First-principles data

## NH2NH adsorbed on Ir(111) already carrying 11.6 F adatoms per square nanometre, supercell area of 1.03 nm²
rev-vdW-DF2 results
minimum adsorbate–surface N–Ir distance: 2.10 Å
internal N-H bond length of the adsorbate: 1.04 Å
intramolecular N–N bond length of the adsorbed species: 1.44 Å